Simulation summary

According to r2SCAN+rVV10, Co2VGe2 (I4/mmm) has a density of states within about 0.4 eV of the Fermi energy of 0.889 states/eV per atom, a spin polarization near the Fermi level of 1.49 % and a max. atomic spin moment m$_s$ of 2.287 Bohr magnetons.
According to r2SCAN, a (010) slab of BiMoTi$_4$ (C2/m) (3.4 Å film) has an average nearest-neighbor distance of 2.564 angstrom, a height difference between the highest and lowest nuclei in the film of 2.678 angstrom and a minimum nearest-neighbour distance of 2.487 angstrom.